Calculations on Zn10PdNi (Imm2, #44) (+2.25% uniaxial strain along [010]) with MS-B86bl yield a density of states within about 0.4 eV of the Fermi energy of 0.284 states/eV per atom.

Calculations on Ge4Sn2STe5 (P3m1, #156) with PBEsol yield a formation energy from the elements of -0.2 eV per atom.

Calculations on CsBrF6 (R-3m, #166) (+3% uniaxial strain along [0001], other dimensions held) with PBEsol yield a computed E_g^dir of 3.926 eV.

Calculations on SnGe3C10 (R3m, #160) with HSE06 yield a density of states within about 0.4 eV of the Fermi energy of 0.062 states/eV per atom.

Calculations on PdPtS4 (Pca21) with PBEsol yield a density of states within about 0.4 eV of the Fermi energy of 0.654 states/eV per atom.

With r2SCANh, we obtain for Cu4Sb4Se3STe4 (Pm, #6) (-3% biaxial strain in the (001) plane, other dimensions held) a computed energy band gap of 1.0 eV.

With HSE06, we obtain for 6H-ZnS (+1.5% uniaxial strain along [11-20]) an average electron effective mass of 0.20 m_e. In the lab, unstrained ZnS (phase not stated) shows an electron mass of 0.28 m_e (at Γ).

Calculations on VZrMoTe6 (Cm, #8) with r2SCAN+rVV10 yield an average volume per atom of 27 Å3/atom.